Calculated properties

When ordered Cd0.5Zn0.5S0.5Se0.5(010) surface (space group Pm, monoclinic) (6.0 Å thin film) is calculated with r²SCAN, the γ_surf is 0.39 J/m².